DFT results

When silver at the rhodium position (Ag_Rh) in Y4RhAl (No. 216) (1 out of 4) is calculated with PBEsol, the ΔE_sub is 1.5 eV.
When zinc at the thallium position (Zn_Tl) in CsTlTe (No. 156) (1 out of 9) is calculated with HSE06 (remark: doubtful), the ΔE_sub is 0.9 eV.
When tantalum at the tungsten position (Ta_W) in trirutile WV2O6 (1 out of 4) is calculated with PBEsol, the ΔE_sub is -2.5 eV.
When cadmium at the magnesium position (Cd_Mg) in MgCuIn4 (No. 140) (1 out of 4) is calculated with r2SCAN+rVV10, the ΔE_sub is 0.3 eV.
We ran MACE-MPA-0+D3(BJ) (machine-learned potential) on hafnium at the zirconium position (Hf_Zr) in half-Heusler ZrPdGe (No. 216) (1 out of 8) and found that its ΔE_sub is 0.1 eV.
We ran MACE-MPA-0 (machine-learned potential) on arsenic at the tin position (As_Sn) in La9AlSn2 (No. 123) (1 out of 4) and found that its ΔE_sub is -0.3 eV.
When scandium at the gallium position (Sc_Ga) (site 2 of 2) in γ-GaSe (No. 160) (1 out of 14) is calculated with vdW-DF3-opt1 (remark: doubtful: this method may have relaxed the cell to another structure than the given one), the ΔE_sub is -1.0 eV.
We ran PET-MAD-S 1.6 (machine-learned potential) on In substituting for Si in Ba2Pt5Si (I4mm) (1 in 4) and found that its ΔE_sub is 1.8 eV.